Calculated properties

According to r²SCAN, an O atom (neighbours Ga at 1.82 Å (which has 4 O), Ga at 1.89 Å (4 O), Zn at 1.93 Å (4 O); 3.48 Å from the defect) at interstitial H (charge -1; as H on metal; nearest metals Zn at 1.7 Å, Zn at 1.7 Å, Zn at 2.8 Å, Ga at 2.8 Å and Zn at 3.1 Å) in amorphous Ga-Zn-O with Ga:Zn = 1:2 (remark: not checked against measurements; a learned potential made the glass; usually not the lowest form at this charge; without the cell's charged background, about 0.2 eV higher per unit of positive charge; with the core hole its sign may differ) has an initial-state O 1s core-level binding energy shift relative to the O average in the defect-free film of -0.08 eV and an O 1s binding energy shift in the initial-state approximation, relative to the same atom without the defect of -0.39 eV.

At the r²SCAN level, an O atom (bonded to 2 In and 2 Zn; 2.83 Å from the defect) at interstitial H (charge +1; as a hydroxyl; nearest metals Zn at 2.3 Å, Ga at 2.4 Å, In at 2.5 Å, In at 2.8 Å and Zn at 3.0 Å) in amorphous InGaZnO4 quenched at 3 K/ps (remark: not checked against measurements; a learned potential made the glass; includes a lasting rearrangement of the glass; without the cell's charged background, about 0.2 eV higher per unit of positive charge; with the core hole its sign may differ) shows an initial-state O 1s core-level binding energy shift relative to the O average in the defect-free film of 0.03 eV and an O 1s binding energy shift in the initial-state approximation, relative to the same atom without the defect of -0.03 eV.

According to r²SCAN, an O atom (bonded to 2 Ga and 1 Zn; 2.57 Å from the defect) at an O vacancy (charge +2; the missing O was bonded to 2 Ga and 1 Zn; nearest metals Zn at 2.2 Å, Ga at 2.3 Å, Ga at 2.6 Å, Zn at 3.3 Å and Zn at 3.5 Å) in amorphous indium gallium zinc oxide with an atomic ratio of In:Ga:Zn = 1:2:1 (remark: not checked against measurements; a learned potential made the glass; without the cell's charged background, about 0.2 eV higher per unit of positive charge; with the core hole its sign may differ) has an initial-state O 1s core-level binding energy shift relative to the O average in the defect-free film of 0.26 eV and an O 1s binding energy shift in the initial-state approximation, relative to the same atom without the defect of 0.72 eV.

According to r²SCAN, an O atom (bonded to 3 In and 1 Zn; 3.43 Å from the defect) at interstitial H (charge -1; as H on metal; nearest metals In at 1.9 Å, In at 2.0 Å, Zn at 3.1 Å, Zn at 3.3 Å and Zn at 3.5 Å) in amorphous In-Ga-Zn oxide (In:Ga:Zn = 2:1:2) (remark: not checked against measurements; a learned potential made the glass; usually not the lowest form at this charge; includes a lasting rearrangement of the glass; without the cell's charged background, about 0.2 eV higher per unit of positive charge; with the core hole its sign may differ) has an initial-state O 1s core-level binding energy shift relative to the O average in the defect-free film of 0.27 eV and an O 1s binding energy shift in the initial-state approximation, relative to the same atom without the defect of 0.03 eV.

According to r²SCAN, an O atom (bonded to 2 In and 2 Ga; to 2 In and 1 Ga without the defect; 2.92 Å from the defect) at an O vacancy holding one H (charge +1; as H on metal; the missing O was bonded to 3 In and 1 Ga; nearest metals Ga at 1.7 Å, In at 2.2 Å, In at 2.5 Å, Ga at 3.3 Å and In at 3.4 Å) in amorphous In-Ga-O with In:Ga = 3:1 (remark: not checked against measurements; a learned potential made the glass; without the cell's charged background, about 0.2 eV higher per unit of positive charge; with the core hole its sign may differ) has an initial-state O 1s core-level binding energy shift relative to the O average in the defect-free film of 0.59 eV and an O 1s binding energy shift in the initial-state approximation, relative to the same atom without the defect of 0.27 eV.

At the r²SCAN level, an O atom (neighbours Ga at 1.80 Å (which has 4 O), In at 2.14 Å (6 O), In at 2.22 Å (6 O)) in amorphous In-Ga oxide (In:Ga = 1:1) (defect-free, quenched sample 4) (remark: not checked against measurements; a learned potential made the glass) shows an initial-state O 1s core-level binding energy shift relative to the O average in the defect-free film of -0.63 eV.

At the r²SCAN level, an O atom (of a hydroxyl; neighbours Zn at 2.04 Å (which has 4 O), In at 2.15 Å (6 O), In at 2.18 Å (6 O); H at 1.023 Å; 1.02 Å from the defect) at interstitial H (charge -1; as a hydroxyl; nearest metals In at 2.4 Å, Zn at 2.6 Å, In at 2.8 Å, In at 2.8 Å and In at 3.1 Å) in amorphous indium gallium zinc oxide with an atomic ratio of In:Ga:Zn = 4:1:1 (remark: not checked against measurements; a learned potential made the glass; metals trap two of the electrons, and in HSE06 such forms are almost never as stable as charge +1; includes a lasting rearrangement of the glass; without the cell's charged background, about 0.2 eV higher per unit of positive charge; with the core hole its sign may differ) shows an initial-state O 1s core-level binding energy shift relative to the O average in the defect-free film of 0.19 eV and an O 1s binding energy shift in the initial-state approximation, relative to the same atom without the defect of -0.04 eV.

According to r²SCAN, an O atom (bonded to 3 In and 1 Zn; 2.59 Å from the defect) at interstitial H (charge -1; as H on metal; nearest metals Zn at 1.7 Å, Zn at 1.9 Å, In at 2.2 Å, Zn at 2.7 Å and Ga at 3.5 Å) in amorphous indium gallium zinc oxide with an atomic ratio of In:Ga:Zn = 1:1:2 (remark: not checked against measurements; a learned potential made the glass; usually not the lowest form at this charge; without the cell's charged background, about 0.2 eV higher per unit of positive charge; with the core hole its sign may differ) has an initial-state O 1s core-level binding energy shift relative to the O average in the defect-free film of 0.48 eV and an O 1s binding energy shift in the initial-state approximation, relative to the same atom without the defect of -0.20 eV.

At the r²SCAN level, an O atom (bonded to 2 In and 1 Zn; 3.76 Å from the defect) at an O vacancy holding one H (charge -1; as H on metal; the missing O was bonded to 2 In and 2 Zn; nearest metals Zn at 1.5 Å, Zn at 2.1 Å, In at 2.5 Å, In at 2.5 Å and In at 2.9 Å) in amorphous indium gallium zinc oxide with an atomic ratio of In:Ga:Zn = 2:1:1 (remark: not checked against measurements; a learned potential made the glass; it may ionize in a larger cell; metals trap two of the electrons, and in HSE06 such forms are almost never as stable as charge +1; includes a lasting rearrangement of the glass; without the cell's charged background, about 0.2 eV higher per unit of positive charge; with the core hole its sign may differ) shows an initial-state O 1s core-level binding energy shift relative to the O average in the defect-free film of -0.39 eV and an O 1s binding energy shift in the initial-state approximation, relative to the same atom without the defect of 0.08 eV.

At the r²SCAN level, an O atom (bonded to 2 Ga and 1 Zn; 3.85 Å from the defect) at interstitial H (charge +1; as a hydroxyl; nearest metals Ga at 2.4 Å, Ga at 2.5 Å, Ga at 2.5 Å, Zn at 2.6 Å and Zn at 2.7 Å) in amorphous Ga-Zn-O with Ga:Zn = 1:1 (remark: not checked against measurements; a learned potential made the glass; without the cell's charged background, about 0.2 eV higher per unit of positive charge; with the core hole its sign may differ) shows an initial-state O 1s core-level binding energy shift relative to the O average in the defect-free film of 0.24 eV and an O 1s binding energy shift in the initial-state approximation, relative to the same atom without the defect of 0.22 eV.

At the r²SCAN level, an O atom (of a hydroxyl; neighbours Ga at 1.87 Å (which has 4 O), Ga at 2.11 Å (6 O), Ga at 2.22 Å (5 O); H at 1.008 Å; 1.01 Å from the defect) at an O vacancy holding two H (charge +2; as one H on metal and a hydroxyl; the missing O was bonded to 1 In and 2 Ga; nearest metals Ga at 1.6 Å, Ga at 2.0 Å, In at 2.6 Å, Ga at 3.2 Å and Ga at 3.3 Å) in amorphous indium gallium zinc oxide with an atomic ratio of In:Ga:Zn = 1:4:1 (remark: not checked against measurements; a learned potential made the glass; without the cell's charged background, about 0.2 eV higher per unit of positive charge; with the core hole its sign may differ) shows an initial-state O 1s core-level binding energy shift relative to the O average in the defect-free film of 0.78 eV and an O 1s binding energy shift in the initial-state approximation, relative to the same atom without the defect of 1.31 eV.

According to r²SCAN, an O atom (bonded to 3 In; to 3 In and 1 Ga without the defect; 3.08 Å from the defect) at an O vacancy (charge +2; the missing O was bonded to 3 In and 1 Zn; nearest metals In at 2.3 Å, In at 2.7 Å, Zn at 2.7 Å, In at 2.8 Å and In at 3.4 Å) in amorphous In-Ga-Zn oxide (In:Ga:Zn = 5:1:3) (remark: not checked against measurements; a learned potential made the glass; includes a lasting rearrangement of the glass; without the cell's charged background, about 0.2 eV higher per unit of positive charge; with the core hole its sign may differ) has an initial-state O 1s core-level binding energy shift relative to the O average in the defect-free film of -0.26 eV and an O 1s binding energy shift in the initial-state approximation, relative to the same atom without the defect of -0.23 eV.

According to r²SCAN, an O atom (bonded to 3 In; 1.64 Å from the defect) at interstitial H (charge +1; as a hydroxyl; nearest metals In at 2.7 Å, In at 2.7 Å, In at 2.8 Å, In at 2.8 Å and In at 2.9 Å) in amorphous indium gallium zinc oxide with an atomic ratio of In:Ga:Zn = 10:1:1 (remark: not checked against measurements; a learned potential made the glass; without the cell's charged background, about 0.2 eV higher per unit of positive charge; with the core hole its sign may differ) has an initial-state O 1s core-level binding energy shift relative to the O average in the defect-free film of 0.57 eV and an O 1s binding energy shift in the initial-state approximation, relative to the same atom without the defect of 0.55 eV.

At the r²SCAN level, an O atom (bonded to 4 Zn; to 3 Zn without the defect; 3.60 Å from the defect) at an O vacancy holding two H (charge 0; as two H on metals; the missing O was bonded to 4 Zn; nearest metals Zn at 1.9 Å, Zn at 2.0 Å, Zn at 2.1 Å, Zn at 2.1 Å and Zn at 3.7 Å) in amorphous indium gallium zinc oxide with an atomic ratio of In:Ga:Zn = 1:1:4 (remark: not checked against measurements; a learned potential made the glass; includes a lasting rearrangement of the glass; with the core hole its sign may differ) shows an initial-state O 1s core-level binding energy shift relative to the O average in the defect-free film of -0.21 eV and an O 1s binding energy shift in the initial-state approximation, relative to the same atom without the defect of 0.30 eV.

At the r²SCAN level, an O atom (bonded to 3 In and 1 Zn; 2.90 Å from the defect) at interstitial H (charge -1; as a hydroxyl; nearest metals Zn at 2.4 Å, Zn at 2.4 Å, Zn at 2.6 Å, In at 2.6 Å and In at 2.7 Å) in amorphous indium gallium zinc oxide with an atomic ratio of In:Ga:Zn = 3:1:2 (remark: not checked against measurements; a learned potential made the glass; it may ionize in a larger cell; metals trap two of the electrons, and in HSE06 such forms are almost never as stable as charge +1; without the cell's charged background, about 0.2 eV higher per unit of positive charge; with the core hole its sign may differ) shows an initial-state O 1s core-level binding energy shift relative to the O average in the defect-free film of 0.03 eV and an O 1s binding energy shift in the initial-state approximation, relative to the same atom without the defect of -0.03 eV.

At the r²SCAN level, an O atom (bonded to 2 Ga and 1 Zn; 3.44 Å from the defect) at interstitial H (charge -1; as a hydroxyl; nearest metals Zn at 2.4 Å, Zn at 2.5 Å, Zn at 2.8 Å, In at 2.9 Å and Ga at 2.9 Å) in amorphous In-Ga-Zn oxide (In:Ga:Zn = 1:3:2) (remark: not checked against measurements; a learned potential made the glass; metals trap two of the electrons, and in HSE06 such forms are almost never as stable as charge +1; without the cell's charged background, about 0.2 eV higher per unit of positive charge; with the core hole its sign may differ) shows an initial-state O 1s core-level binding energy shift relative to the O average in the defect-free film of 0.27 eV and an O 1s binding energy shift in the initial-state approximation, relative to the same atom without the defect of -0.08 eV.

At the r²SCAN level, an O atom (bonded to 1 In, 1 Ga and 2 Zn; 3.79 Å from the defect) at interstitial H (charge +1; as a hydroxyl; nearest metals Zn at 2.6 Å, Ga at 2.7 Å, Zn at 2.8 Å, Zn at 2.8 Å and In at 2.9 Å) in amorphous indium gallium zinc oxide with an atomic ratio of In:Ga:Zn = 5:1:6 (remark: not checked against measurements; a learned potential made the glass; without the cell's charged background, about 0.2 eV higher per unit of positive charge; with the core hole its sign may differ) shows an initial-state O 1s core-level binding energy shift relative to the O average in the defect-free film of 0.17 eV and an O 1s binding energy shift in the initial-state approximation, relative to the same atom without the defect of 0.15 eV.

At the r²SCAN level, an O atom (bonded to 2 In and 2 Ga; 3.68 Å from the defect) at an O vacancy holding two H (charge +2; as one H on metal and a hydroxyl; the missing O was bonded to 3 In and 1 Ga; nearest metals In at 2.1 Å, Ga at 2.1 Å, In at 2.4 Å, In at 2.6 Å and In at 3.3 Å) in amorphous In-Ga-O with In:Ga = 2:1 (remark: not checked against measurements; a learned potential made the glass; without the cell's charged background, about 0.2 eV higher per unit of positive charge; with the core hole its sign may differ) shows an initial-state O 1s core-level binding energy shift relative to the O average in the defect-free film of 0.62 eV and an O 1s binding energy shift in the initial-state approximation, relative to the same atom without the defect of 0.14 eV.

According to r²SCAN, an O atom (bonded to 3 Zn; 3.72 Å from the defect) at interstitial H (charge -1; as a hydroxyl; nearest metals Zn at 2.4 Å, Zn at 2.4 Å, In at 2.5 Å, In at 2.6 Å and Zn at 3.4 Å) in amorphous In-Zn oxide (In:Zn = 1:3) (remark: not checked against measurements; a learned potential made the glass; it may ionize in a larger cell; metals trap two of the electrons, and in HSE06 such forms are almost never as stable as charge +1; without the cell's charged background, about 0.2 eV higher per unit of positive charge; with the core hole its sign may differ) has an initial-state O 1s core-level binding energy shift relative to the O average in the defect-free film of -0.85 eV and an O 1s binding energy shift in the initial-state approximation, relative to the same atom without the defect of -0.35 eV.

According to r²SCAN, an O atom (bonded to 3 In and 2 Zn; 2.63 Å from the defect) at interstitial H (charge -1; as H on metal; nearest metals Zn at 1.6 Å, Zn at 1.7 Å, In at 2.9 Å, In at 3.1 Å and Zn at 3.3 Å) in amorphous In-Ga-Zn oxide (In:Ga:Zn = 2:1:3) (remark: not checked against measurements; a learned potential made the glass; usually not the lowest form at this charge; without the cell's charged background, about 0.2 eV higher per unit of positive charge; with the core hole its sign may differ) has an initial-state O 1s core-level binding energy shift relative to the O average in the defect-free film of 0.17 eV and an O 1s binding energy shift in the initial-state approximation, relative to the same atom without the defect of -0.21 eV.

According to r²SCAN, an O atom (bonded to 4 In; 3.24 Å from the defect) at interstitial H (charge -1; as a hydroxyl; nearest metals In at 2.6 Å, In at 2.7 Å, In at 2.8 Å, In at 2.8 Å and In at 3.1 Å) in In2O3 in the amorphous phase (remark: not checked against measurements; a learned potential made the glass; it may ionize in a larger cell; metals trap two of the electrons, and in HSE06 such forms are almost never as stable as charge +1; includes a lasting rearrangement of the glass; without the cell's charged background, about 0.2 eV higher per unit of positive charge; with the core hole its sign may differ) has an initial-state O 1s core-level binding energy shift relative to the O average in the defect-free film of 0.47 eV and an O 1s binding energy shift in the initial-state approximation, relative to the same atom without the defect of -0.19 eV.

At the r²SCAN level, an O atom (bonded to 2 Ga; to 3 Ga without the defect; 2.88 Å from the defect) at an O vacancy holding one H (charge -1; as H on metal; the missing O was bonded to 3 Ga; nearest metals Ga at 1.6 Å, Ga at 1.9 Å, Ga at 2.4 Å, Ga at 3.2 Å and Ga at 3.5 Å) in Ga2O3 in the amorphous phase (remark: not checked against measurements; a learned potential made the glass; metals trap two of the electrons, and in HSE06 such forms are almost never as stable as charge +1; without the cell's charged background, about 0.2 eV higher per unit of positive charge; with the core hole its sign may differ) shows an initial-state O 1s core-level binding energy shift relative to the O average in the defect-free film of -0.45 eV and an O 1s binding energy shift in the initial-state approximation, relative to the same atom without the defect of -0.41 eV.